clean (001) surface of silicon with 2×1 periodicity, reaction AsH3(g) → AsH2* + H* (dissociative adsorption) at the two atoms of one dimer (bare Si and bare Si), 2.36 nm² supercell / transition-state theory on RPBE//r2SCAN+rVV10 (remark: r2SCAN+rVV10 missed its lab check on barriers) / log rate (base 10, s⁻¹ per free site) with the gas at 1 Torr as the initial state, at 400 °C: 1.3 / log rate (base 10, s⁻¹ per free site) with the gas at 1 Torr as the initial state, at 600 °C: 1.6 / log rate (base 10, s⁻¹ per free site) with the gas at 1 Torr as the initial state, at 800 °C: 1.8 / log rate (base 10, s⁻¹ per free site) with the gas at 1 Torr as the initial state, at 1000 °C: 2.0 / log₁₀ of the first-order rate constant for reaction from the adsorbed state, in s⁻¹, at 400 °C: 9.2 / log₁₀ of the first-order rate constant for reaction from the adsorbed state, in s⁻¹, at 600 °C: 10.0